DFT results

## MgTi4N5 (space group Immm)
DFT-r2SCAN results
volume per atom: 9.5 Å^3/atom